First-principles data

Mg4NiPt3 (space group I4/mmm), (100) surface plane, top layer Mg4NiPt3, then Mg4NiPt3 by r2SCAN -> E_surf 1.31 J m⁻²